Calculated properties

With r2SCAN+rVV10, we obtain for the reaction N-H* + Hf(NMe2)4 → N-Hf(NMe2)3* + HNMe2 (Hf(NMe2)4 = tetrakis(dimethylamido)hafnium) at a full inhibitor layer of butanal (bound by butanal → C4H8O*; 0.9 per nm²) on amorphous Si<sub>3</sub>N<sub>4</sub> film surface with NH<sub>2</sub> and NH site densities of 4.3 and 4.3 nm⁻², respectively (1.16 nm² supercell) (remark: not checked against measurements; its edge-sharing tetrahedra may be unusually reactive; one patch of a glass that a learned potential made; the slab has a lower form) a ΔE<sub>TS</sub> (vs. separated reactants) of -0.93 eV, an energy barrier with respect to the adsorbed state of 0.27 eV, a shift of the transition-state energy by the inhibitor, inhibited less uninhibited surface, each at its best site of -0.02 eV, a reaction energy from the separated reactants to the adsorbed products of -1.01 eV and a net reaction energy with reactants and products at infinite separation of -1.00 eV. Calculations on the reaction O-H* + Mo(PhEt)2 → O-Mo(PhEt)(PhEt·H)* (Mo(PhEt)2 = bis(ethylbenzene)molybdenum) at a full inhibitor layer of butylphosphonic acid (bound by BuPO3H2 + OH* → PC4H10O3* + H2O; 5.4 per nm²) on OH-terminated amorphous Al<sub>2</sub>O<sub>3</sub> (7.2 OH nm⁻²) (1.11 nm² supercell) with optB88-vdW//r2SCAN+rVV10 (remark: not checked against measurements; a surface atom is drawn up, over an unknown barrier; from a constrained structure, not a true saddle; one patch of a glass that a learned potential made; the reference layer relaxed to a lower form; the slab has a lower form) yield a ΔE<sub>TS</sub> (vs. separated reactants) of 15.74 eV and a shift of the transition-state energy by the inhibitor, inhibited less uninhibited surface, each at its best site of 15.71 eV. Calculations on the reaction WOCl4 → WOCl3* + Cl* at a full inhibitor layer of butanethiol (bound by BuSH → C4H9* + S* + ½ H2; 2.7 per nm²) on clean W(110) (1.48 nm² supercell) with r2SCAN+rVV10 (remark: not checked against measurements; an unconfirmed saddle; the inhibitors move aside, over an unknown barrier; the top may be a constrained point on the way into the layer) yield a ΔE<sub>TS</sub> (vs. separated reactants) of -0.86 eV. Calculations on the reaction O-[C4H12NSi]* + AlMe3 → O-AlMe2* + [C4H12NSi]Me (AlMe3 = trimethylaluminium) at a full inhibitor layer of bis(dimethylamino)dimethylsilane (bound by SiMe2(NMe2)2 + H* → SiC4H12N* + C2H7N; 2.1 per nm²), less one molecule per cell, on OH-terminated amorphous SiO<sub>2</sub> (4.1 OH nm⁻²) (1.45 nm² supercell) with rev-vdW-DF2//r2SCAN+rVV10 (remark: not checked against measurements; one patch of a glass that a learned potential made; the reference layer relaxed to a lower form; the slab has a lower form) yield a ΔE<sub>TS</sub> (vs. separated reactants) of 1.01 eV, an energy barrier with respect to the adsorbed state of 2.02 eV, a reaction energy from the separated reactants to the adsorbed products of -0.76 eV and a net reaction energy with reactants and products at infinite separation of 0.20 eV.